Simulation summary

When the reaction O-H* + Sn(OMe)4 → O-Sn(OMe)3* + MeOH (first ligand exchange) on a-InGaZnO₄ at a surface coverage of 6.9 OH/nm² (A_cell = 1.16 nm²) is calculated with r²SCAN+rVV10 (remark: not checked against measurements; one patch of a glass that a learned potential made), the adsorption energy before reaction (negative if bound) is -3.14 eV, the reaction energy (from the separated reactants to the separated products) is -1.94 eV, the reaction energy (from the separated reactants to the separated products, at the best site found) is -2.14 eV, the reaction energy (from the separated reactants to the adsorbed products, before desorption) is -2.92 eV and the desorption energy of the gaseous product is 0.98 eV.

We ran r²SCAN+rVV10 on the etch step (*C)3CH + Br(g) → (*C)3C• + HBr(g) (Br• taking H) on diamond(111), with one H on each top C atom (0.88 nm² cell) (remark: not checked against measurements; the gas has taken charge in one state, which semilocal DFT tends to put too low; without the halogen atom's spin-orbit coupling) and found that its adsorption energy before reaction (negative if bound) is -1.04 eV.

When the reaction OH* + phenol → OPh* + H2O (surface group's replacement) on hydroxylated β-Ga₂O₃(010) with 5.8 terminal and 5.8 bridging OH/nm² (in-plane supercell area 1.37 nm²) is calculated with RPBE//r²SCAN+rVV10 (remark: not checked against measurements), the adsorption energy before reaction (negative if bound) is 0.09 eV, the reaction energy (from the separated reactants to the separated products) is 0.23 eV, the reaction energy (from the separated reactants to the separated products, at the best site found) is 0.29 eV, the reaction energy (from the separated reactants to the adsorbed products, before desorption) is 0.62 eV and the desorption energy of the gaseous product is -0.39 eV.

We ran rev-vdW-DF2//r²SCAN+rVV10 on the reaction GeH4(g) → GeH3* + H* (dissociative adsorption; GeH3 goes to the Al atom and H to the N atom) at two top atoms that face each other across a trough (bare Al and bare N) on clean AlN(10-10) surface (in-plane supercell area 1.23 nm²) (remark: not checked against measurements) and found that its adsorption energy before reaction (negative if bound) is -0.51 eV and its reaction energy (from the separated reactants to the product) is -1.84 eV.

When the reaction AlMe2Cl → AlMeCl* + Me* (dissociative adsorption) on bare (-111) surface of monoclinic HfO₂ (A_cell = 1.31 nm²) is calculated with RPBE//r²SCAN+rVV10 (remark: not checked against measurements), the adsorption energy before reaction (negative if bound) is -1.33 eV and the reaction energy (from the separated reactants to the product, at the best site found) is -0.89 eV.

When the etch step Cl2(g) → Cl (on 1 Ge) + Cl (on 1 O) (Cl2 breaking its Cl-Cl bond) on adsorbate-free rutile GeO₂(110) (A_cell = 1.07 nm²) is calculated with HSE06-D3(BJ)//r²SCAN+rVV10 (remark: not checked against measurements; sensitive to the slab's thickness), the adsorption energy before reaction (negative if bound) is -0.53 eV and the reaction energy (from the separated reactants to the product) is -0.67 eV.

When the etch step H(g) → H (on the site's own Si), with the surface's N-Si parted (the first reaction of H• near the Si-N back bond (to *NH) of (*N)2(*NH)SiF) on β-Si₃N₄(0001) with 6.0 × 10¹⁴ F/cm² and 6.0 × 10¹⁴ NH/cm² (A_cell = 1.50 nm²) is calculated with rev-vdW-DF2//r²SCAN+rVV10 (remark: not checked against measurements), the adsorption energy before reaction (negative if bound) is -0.09 eV and the reaction energy (from the separated reactants to the product) is 0.91 eV.

We ran r²SCAN+rVV10 on the etch step (*Ge)2(*GeH)Ge(SH) + H2O(g) → (*Ge)2(*GeH)Ge(OH) + H2S(g) (H2O replacing SH) on half-SH, half-H terminated Ge(100)-(2×1) surface (one of each per dimer, every SH on the same side of the row) (site Ge starting with bonds to S at 2.26 Å and to Ge at 2.45, 2.46, 2.50 Å, 1.28 nm² cell) (remark: not checked against measurements) and found that its adsorption energy before reaction (negative if bound) is -0.44 eV, its reaction energy (from the separated reactants to the separated products) is 0.49 eV, its reaction energy (from the separated reactants to the separated products, at the best site found) is 0.40 eV, its reaction energy (from the separated reactants to the adsorbed products, before desorption) is 0.19 eV and its desorption energy of the gaseous product is 0.30 eV.